With r2SCAN+rVV10, we obtain for SrCaCuTe3 (space group Cmcm) an ωp of 1.99 eV, a r.m.s. Fermi speed of 2.89 ×10⁵ m/s, a ρ0 × λ of 37.3 ×10⁻¹⁶ Ω m², a ħω_p,min of 1.21 eV, an ωp,max of 2.63 eV and a product of resistivity and electron mean free path along the most favourable axis of 22.7 ×10⁻¹⁶ Ω m².

Calculations on the 121Sb Mössbauer spectrum of Sm3SbO3 (space group C2/m) with r²SCAN yield an isomer shift at Sb nuclei (InSb standard) of 1.38 mm/s, a Sb Mössbauer quadrupole coupling constant e²qQ of -1.63 mm/s, a zz component of the Sb electric-field-gradient tensor in its principal axis system of 3.72 ×10²¹ V/m² and a ηQ(Sb) of 0.55.

Calculations on BiScCr2O6 (space group R3) with r2SCAN+U yield a Néel point of 59 K, a magnetic transition temperature from mean-field theory (MFT) of 89 K, a Curie–Weiss θ of -52 K, a spin-wave bandwidth of 16 meV and a maximum magnon velocity v_max of 4.4 km s⁻¹.

Calculations on NaEuPt2P2 (space group P63/mmc) with r²SCAN yield a N_5d(EF) of Eu in states/(eV·Eu atom) of 0.30, a N_4f(EF) of Eu in states/(eV·Eu atom) of 1.67, a N_5d(EF) of Pt in states/(eV·Pt atom) of 0.48 and a N_3p(EF) of P in states/(eV·P atom) of 0.71.

With r²SCAN, we obtain for Lu3Co11B4 (space group P6/mmm) an on-site magnetic moment m_B of -0.03 μ_B.

Calculations on IrCuGa3 (space group C2/m, no. 12) with r²SCAN yield a N_5d(EF) of Ir in states/(eV·Ir atom) of 0.32, a N_3d(EF) of Cu in states/(eV·Cu atom) of 0.083, a N_4s(EF) of Ga in states/(eV·Ga atom) of 0.057 and a N_4p(EF) of Ga in states/(eV·Ga atom) of 0.18.

With r2SCAN+rVV10, we obtain for KCd4AsP2 (space group R-3m, no. 166) a formation energy per atom of -0.31 eV per atom.

Calculations on C20H8F10O4 (space group P-1, no. 2) with r2SCAN+rVV10 yield an E_hull of 344 meV per atom, a cohesive energy Ec of 5.21 eV per atom and a theoretical density of 1.92 g/cm³.

With r²SCAN, we obtain for TiV5Mn4 (space group P4/mmm) a V/N of 13.7 Å3/atom.

Calculations on Pd5Zn (space group R32) with r²SCAN yield a (ρλ)_max (worst transport axis) of 10.6 ×10⁻¹⁶ Ω m².

With r²SCAN, we obtain for SrCa6La (space group C2/m, no. 12) an absolute value of eQV_zz/h at the lanthanum nucleus of 14.0 MHz and a highest ν_NQR(La) of 2.83 MHz.

With r²SCAN, we obtain for CuMg2InS4 (space group I-42m) an E_hull of 28 meV per atom, a cohesive energy Ec of 3.82 eV per atom and a theoretical density of 3.36 g/cm³.

With r²SCAN, we obtain for Sc3Ni2Ag3 (space group P-62m) a real part of the dielectric function at 633 nm of -5.4 and an imaginary permittivity ε″ at 633 nm of 14.

Calculations on Fe2WAl (space group P4/mmm, no. 123) with r²SCAN yield a zz component of the Fe electric-field-gradient tensor in its principal axis system of -1.85 ×10²¹ V/m², a ηQ(Fe) of 0.00, a zz component of the W electric-field-gradient tensor in its principal axis system of 12.0 ×10²¹ V/m², a ηQ(W) of 0.00, a zz component of the Al electric-field-gradient tensor in its principal axis system of -0.74 ×10²¹ V/m² and a ηQ(Al) of 0.00.

Calculations on LiAg2AsO4 (space group I-4, no. 82) with r²SCAN yield an in-plane electron effective mass m*ab of 0.38 m₀ and an electron m* (∥ c) of 0.42 m₀.

Calculations on CsReOF6 (space group P2_1/c, no. 14) with r2SCAN shifted to the HSE06 gap yield a direct-transition absorption onset at α = 1 × 10⁴ cm⁻¹ of 5.17 eV, a theoretical absorption onset energy minus bandgap of 0.01 eV, a direct-transition absorption onset at α = 10 × 10⁴ cm⁻¹ of 6.00 eV, a 589 nm absorption coefficient due to k-conserving transitions of 0.00 per μm and an ideal solar cell efficiency η (thickness L = 0.5 μm, direct absorption) of 0.0 %.